Computed values

Fe4ZnGa (C2/m), 120° magnetic spiral | GGA-PBEsol | net magnetization 0.0 μ_B/atom